Simulation summary

With r2SCAN meta-GGA, we obtain for Pt at the Ta position in Ba2LaTaO6 in R-3, No. 148 (1 of 4 replaced) an energy of substitution of 9.69 eV.
Calculations on Zn at the Ga position (site 1 of 4) in Ga2AlAsSb2 in Pm, No. 6 (1 of 8 replaced) with HSE06 hybrid DFT yield a calculated largest eigenvalue gap in the neighborhood of the Fermi level of 0.436 eV and a calculated energy separation between the highest filled and lowest empty states of 0.000 eV.
With MACE-MPA-0 (machine-learned potential), we obtain for the (001) surface of Ti2NbSi6 in C222 (6.6 Å film) a surface energy σ of 1.78 J m-2.
With r2SCAN meta-GGA, we obtain for a neutral vacant Se site (6-fold site) in La6YSe8 in I4/mmm, No. 139 (supercell size: 30 atoms) a mean radial displacement of the defect's first coordination shell (positive outward) of 0.029 Å and a largest host-atom relaxation distance of 0.033 Å.